| Compound | Symmetry | Theory | Surface energy [J/m2] |
|---|---|---|---|
| Zr6ZnGa(001) | P4/mmm | DFT-r2SCAN | 1.72 |